DFT results

Formula & Space group & Case & Functional & Remark & Result \\
\hline
zinc-blende SiGe & F-43m & interstitial F, an ordered alloy, charge -1, C3v symmetry, local vibrational mode: the 3rd highest of 3, 2-fold degenerate, in a phonon gap & r²SCAN & its lab check passed, but had no case like this; the cell may be too small; may depend on the cell's size and k-points & vibrational frequency in the harmonic approximation 262 cm^-1 \\
asymmetric Σ3 [1-10] tilt grain boundary with (11-1)/(-1-15) boundary planes in fcc Ir & - & - & LAK + Landauer transport & the same calculation in r2SCAN missed its lab check & areal resistance 0.517 fΩ m²; mean electron reflection probability for incidence from the (11-1) grain 48.0 %; mean electron reflection probability for incidence from the (-1-15) grain 51.9 %; area-normalized Landauer conductance 0.9653 ×10¹⁵ S/m² \\
polar o-HfO$_2$ co-doped with cation-site V (3.12%) and anion-site N (1.56%) & - & zero stress, single Hf$_{31}$VO$_{63}$N SQS, homogeneous polarization switching via the tetragonal phase & HSE06 on r2SCAN+rVV10 geometries & not checked against measurements; the tetragonal structure is distorted & ferroelectric switching barrier 73.4 meV per formula unit \\
a-SiO$_2$ & - & one Cl2 molecule, at the bottleneck of one simulation cell, within a ring of 9 Si and 9 O, centered 2.46 Å from the nearest atom of the unperturbed glass, shortest contact Cl···O 2.85 Å & PBE0-D3(BJ) on r2SCAN+rVV10 geometries & not checked against measurements; a learned potential made the glass & gas permeation barrier, taken as the maximum insertion energy along the easiest path through the glass with respect to the free gas 0.20 eV; activation energy for diffusion, from the most stable site to the top of the easiest path through the glass 0.78 eV \\
cyclo[C(CH$_2$CH$_3$)CH$_2$CH$_2$CH$_2$CH]* → cyclo[C(CH$_2$CH$_3$)CH$_2$CH$_2$CHCH]* + H* on Rh(111) & - & - & RPBE//rev-vdW-DF2 & the reactant is unbound in this method, so this means little & activation energy from the adsorbed reactant 0.47 eV \\
monoclinic Al$_8$Mo$_3$ & C2/m & aluminum on the molybdenum site (Al$_{\mathrm{Mo}}$), site multiplicity 4, site symmetry m, β = 101° & RPBE + dilute-defect thermodynamics & not checked against measurements & apparent defect formation energy at 300 °C, stoichiometric composition 1.87 eV; effective formation energy at 300 °C with 0.2 at.% excess Al 0.00 eV; effective formation energy at 300 °C with 0.2 at.% excess Mo 3.46 eV \\
NHN* → NH* + N* on the Mo/N-terminated β-Mo$_2$N(001) surface & - & - & RPBE//rev-vdW-DF2 & not checked against measurements & ΔE$_r$ (each adsorbed species calculated separately) -1.26 eV \\
AlHF adsorbed on Al/Ir-terminated IrAl(110) & - & - & rev-vdW-DF2 & this method missed its lab check; a bond is so stretched that an adsorbate may be little more than its pieces & ΔE$_{form}$ with Al(s) and HF(g) as reference states -3.60 eV \\
the Σ7 (111) twist grain boundary in diamond-cubic C & - & - & r²SCAN & from thin grains and few k-points, so it can be tenths of an eV off & calculated band-gap energy 4.68 eV \\
Mo & - & indium-vacancy complex (v$_{\mathrm{Mo}}$–In$_{\mathrm{Mo}}$), at the lowest point of the migration energy curve & GGA-PBEsol & this method missed its lab check & lowest eigenvalue of the elastic dipole tensor (positive for lattice expansion) -7.9 eV; middle principal value of the elastic dipole tensor P$_{ij}$ (positive = expands the crystal) -2.2 eV; largest eigenvalue of the defect force-dipole tensor (positive when the defect expands the lattice) -2.2 eV \\
the gas-phase dissociative ionization e⁻ + As(iPr)Cl2 → AsCl2⁺ + iPr + 2 e⁻ & - & - & B2GP-PLYP-D3(BJ)//ωB97X-D3(BJ) & not checked against measurements & thermochemical threshold at 0 K 11.10 eV \\
Cl at the Σ19 (331)[1-10] symmetric tilt grain boundary in fcc Cu & - & one solute atom per 1.11 nm² & GGA-PBEsol & only its sign in r2SCAN was checked against measurements & Rice-Wang change in work of separation per solute atom, solute at its most stable site on either fracture surface (negative if embrittling) -2.93 eV \\